a 4-atom In cluster on TiN(111), with a full layer of F in the places of the next N, lowest flat-lying form
functional: r2SCAN+rVV10
remark: an idealized termination
shortest In-In distance within the cluster: 3.01 Å
shortest distance to a surface F atom: 2.74 Å
net Bader charge on the cluster: 0.60 e
net Hirshfeld spin moment on the cluster: 0.4 μB
adhesion energy against the free cluster frozen in this shape (positive if bound): 0.82 eV